Computed values

When GeRuV [P3̄m1] is calculated with r2SCAN, the ε2^inter(0.5 eV) is 38, the ε2^inter(0.75 eV) is 28, the ε2^inter(1 eV) is 27, the ε2^inter(1.25 eV) is 28, the ε2^inter(1.5 eV) is 26 and the ε2^inter(2 eV) is 25.
We ran r2SCAN on CrMnTaW [F4̄3m] and found that its ε2^inter(0.5 eV) is 68, its ε2^inter(0.75 eV) is 29, its ε2^inter(1 eV) is 29, its ε2^inter(1.25 eV) is 43, its ε2^inter(1.5 eV) is 47 and its ε2^inter(2 eV) is 44.